formula, symmetry, theory, remark, energy of mixing from Sc2RuAg2 and Sc2CuAg2 in the I4/mmm structure [meV/atom]
orthorhombic intermetallic Sc4CuRuAg4, Cmmm, HSE06, doubtful: the cell and its end members may not have kept one structure, 14.42